DFT results

Task: estimate the rev-vdW-DF2 result for Mo(PF3)* → Mo* + PF3* (β-Mo2N(001), Mo/N-terminated) (remark: this method puts whole depositions too far uphill).
Answer: ΔE_rxn (species adsorbed separately) 0.26 eV

Q: What does rev-vdW-DF2 give for SiHCl3 on Si-terminated Mo3Si(110) with 3.7 preadsorbed PF3 per nm² (surface cell area 1.35 nm²)?
A: The adsorbate net charge from Bader charge analysis is 0.01 e, the change in work function due to adsorption is -0.04 eV and the maximum harmonic vibrational wavenumber of the adsorbate is 2093 cm⁻¹.

Q: What does optB88-vdW on rev-vdW-DF2 geometries give for an ordered monolayer of the silanetriol C18H40O3Si (O-H* + R-Si(OH)3 → O-Si(OH)2R* + H2O, R = octadecyl) on hydroxylated rutile SnO2(110), with 4.7 terminal OH and 4.7 bridging OH per nm² (4.66 molecules/nm², 2 per cell) (remark: not checked against measurements; sensitive to the slab's thickness; the silanes aren't cross-linked)?
A: The reaction energy per molecule relative to the uncoated surface and gas-phase molecules (negative = favorable) is -2.39 eV.

Q: What does LAK on r2SCAN geometries give for an O atom (bonded to 2 Ga and 1 Zn at 1.84 to 2.07 Å) in a-Ga-Zn-O (cation ratio Ga:Zn = 5:1) (pristine, quenched model 7) (remark: such values missed their lab check; a learned potential made the glass)?
A: The ¹⁷O quadrupole coupling C_Q (eQV_zz/h) is -4.84 MHz.

Task: estimate the RPBE ΔSCF on r2SCAN+rVV10 geometries result for a C atom (in C2H6N; bonded to 3 H and N; one of 2 alike) of reacted Sn(NMe2)4 (split into C6H18N3Sn (on Al) and C2H6N (on Al)) on clean Al(111) surface (adsorbed at a surface density of 0.91 × 10¹⁴ per cm²) (remark: its lab check passed, but had no case like this; other products may be lower).
Answer: binding energy of the C 1s photoemission line (zero at the Fermi level, calibrated using one measured line) 285.43 eV

Task: estimate the harmonic transition-state theory on RPBE//rev-vdW-DF2 result for the splitting of surface-bound AlH(N(CH3)3) into surface-bound AlH and N(CH3)3 fragments on the Al-terminated (10-11) face of Ni2Al3.
Answer: log10 of the rate constant of the forward reaction in s⁻¹ at 200 °C 7.8, log10 of the rate constant of the forward reaction in s⁻¹ at 300 °C 8.8, log10 of the rate constant of the forward reaction in s⁻¹ at 400 °C 9.6 and common logarithm of the rate constant of the back reaction in s⁻¹ per site, at 300 °C and unit coverages 9.2

Q: What does rev-vdW-DF2 give for the reaction CH3C(CH2)NC(CH3)NCH(CH2)CH2* → CH2CH(CH2)NC(CH3)NC(CH2)CH2* + H* on Al-terminated NiAl(100)?
A: The C-H separation at the saddle point for the dissociating bond is 1.43 Å, the transition-state imaginary-mode wavenumber with immobile slab atoms, sign dropped is 927 cm⁻¹, the net atomic Bader charges summed over the adsorbate in the transition state is -3.32 e and the change in forward activation energy on including zero-point energy is -0.15 eV.

Q: What does r2SCAN give for a Ga atom (neighbours O at 1.90, 1.95, 1.95 and 2.04 Å; H at 1.70 Å; nearest metal Zn at 2.84 Å; 1.7 Å from the defect) at an O vacancy holding one H (charge +1; as H on metal; the missing O was bonded to 1 In, 1 Ga and 1 Zn; nearest metals Ga at 2.1 Å, Zn at 2.1 Å, In at 2.7 Å, Ga at 2.7 Å and Zn at 3.1 Å) in a-InGaZnO (In:Ga:Zn = 1:4:1) (remark: not checked against measurements; a learned potential made the glass; without the cell's charged background, about 0.2 eV higher per unit of positive charge; with the core hole its sign may differ)?
A: The initial-state Ga 1s core-level binding energy shift relative to the Ga average in the defect-free film is 0.18 eV and the initial-state contribution to the Ga 1s binding energy shift, referenced to the same atom with no defect present is 0.24 eV.

Task: estimate the r2SCAN+rVV10 result for octafluorocyclobutane adsorbed on bare In0.5Ga0.5As(110) (molecularly adsorbed at 0.69 per nm²) (remark: the alloy is an ordered stand-in).
Answer: Q_Bader(adsorbate), net -0.08 e and adsorption-induced vacuum level shift -0.15 eV

Q: What does harmonic transition-state theory on optB88-vdW//rev-vdW-DF2 give for Mo(cyclo-C(CH2CH2)CHCHCHCH)* → Mo* + cyclo-C(CH2CH2)CHCHCHCH* on Mo(110) (remark: the same calculation in rev-vdW-DF2 missed its lab check on barriers; the barrier may be far too high, as the path may not begin at the reactant's lowest pose)?
A: The common logarithm of the rate constant of the back reaction in s⁻¹ per site, at 300 °C and unit coverages is 6.7.

Q: What does DD-r2SCAN give for P on Si's site next to a vacancy of C in 4H-SiC [P63mc] (on the quasi-cubic site of C and the quasi-cubic site of Si, net spin 1 μB at charge +2 and 0 μB at charge +1, in a metastable form at charge +1)?
A: The (+2/+1) charge transition level above the VBM is 1.16 eV and the (+2/+1) charge transition level below the CBM is 2.34 eV.

Task: estimate the PBEsol result for a single Pt adatom on Ir(111) with both in-plane lattice constants reduced by 3% (remark: the same calculation in r2SCAN+rVV10 missed its lab check on metal adatoms).
Answer: E_ads (vs. isolated atom, negative = bound) -5.278 eV

Q: What does HSE06-D3(BJ)//r2SCAN+rVV10 give for the reaction SiH2Cl* → SiHCl* + H* (decomposition of an adsorbed fragment; the group's H moves to a surface Ge atom that is three or more bonds from its site, and its Si atom bonds to a surface Ge atom that is two bonds from its site) at the two atoms of one dimer (Ge-SiH2Cl and Ge-Cl) on clean Ge(001)-(2×1) apart from the reaction site (2.56 nm² surface cell) (remark: not checked against measurements; a state with two lone dangling bonds may have a lower, spin-polarized form; other bonds change too; the reference surface relaxed to a lower form)?
A: The net energy change on reaction, ΔE is 0.50 eV.

Task: estimate the PBEsol result for the band of the Si-O stretch of OH bonded to Si (mixed with the motion of the slab's own bonds; 2 modes per cell) at the reacting site after the step O-H* + Si(nPr)Cl3 → O-Si(nPr)Cl2* + HCl on low-cristobalite SiO2(101) (single-silanol coverage: 4.9 nm⁻²) (cell area 1.6 nm²) (remark: not checked against measurements; the product may have lower forms).
Answer: integrated IR absorption intensity per cell, polarised along the surface normal 42 km/mol

Q: What does r2SCAN give for an O atom (bonded to 3 Ga; 3.23 Å from the defect) at an O vacancy with one H 3.0 Å away (charge -1; as H on metal; the missing O was bonded to 3 Ga; the metals nearest to the vacant site are Ga at 1.0 Å, Ga at 1.8 Å, Ga at 2.5 Å, Ga at 3.0 Å and Ga at 3.2 Å) in Ga2O3 (amorphous) (remark: not checked against measurements; a learned potential made the glass; metals trap two of the electrons; includes a lasting rearrangement of the glass; without the cell's charged background, about 0.2 eV higher per unit of positive charge; with the core hole its sign may differ)?
A: The initial-state O 1s core-level binding energy shift relative to the O average in the defect-free film is -0.17 eV and the initial-state contribution to the O 1s binding energy shift, referenced to the same atom with no defect present is -0.04 eV.

Q: What does ωB97X-D3(BJ) give for the gas-phase reaction Cu(acac)2 + SiH2Cl2 → Cu(SiHCl2)(acac) + Hacac (Hacac: acetylacetone (enol), acac: acetylacetonate)?
A: The ΔS‡(298 K, 1 bar) relative to separated reactants on the doublet surface is -156.8 J/(mol K) and the zero-point vibrational energy contribution to the enthalpy of activation from separated reactants along the doublet path is -6.4 kJ/mol.